Calculated properties

According to ωB97X-D3(BJ), the encounter complex in the gas-phase protolytic reaction of Ti(CH3)Cl3 with HCOOH yielding Ti(HCOO)Cl3 and CH4 (singlet state) has a H-C distance (bond that the reaction forms) of 4.39 Å and a H-C Mayer bond order (bond that the reaction forms) of 0.00.